First-principles data

## Sc3GaO in Pm-3m
r2SCAN results
phonon-limited resistivity at 300 K along the most conductive direction (r2SCAN, with any spin-orbit correction): 32.45 μΩ-cm

## LaRh2Ge2 in I4/mmm
r2SCAN results
phonon-limited resistivity at 300 K along the most conductive direction (r2SCAN, with any spin-orbit correction): 12.99 μΩ-cm

## YAlC in Cmcm
r2SCAN results
phonon-limited resistivity at 300 K along the most conductive direction (r2SCAN, with any spin-orbit correction): 14.20 μΩ-cm